Calculated properties

Compound  Symmetry  System  Theory  Result
VGeO4 (110) surface  I4_1md  t_film = 6.6 Å  HSE  computed energy band gap 2.46 eV
YZnNiGe2 (yttrium zinc nickel germanide)  I-4m2  point defect La_Y, sublattice concentration 1/5  r²SCAN  lattice constant a 4.054 Å; unit-cell parameter c 10.38 Å; avg. dopant–NN distance (16 neighbors) 3.223 Å; relative variation of the volume per atom 1.768 %
Pt3Cu2Al10  I4/mmm  Co substituting for Cu, 1 in 4  HSE  density of electronic states g(E) within roughly 0.4 eV on either side of the Fermi level 0.335 states/eV per atom
AgTaCl6 (silver tantalum chloride)  R-3  point defect Au_Ag, sublattice concentration 1/4  r²SCAN  lattice constant a 6.299 Å; unit-cell parameter c 17.36 Å; avg. dopant–NN distance (6 neighbors) 2.718 Å; relative variation of the volume per atom -0.332 %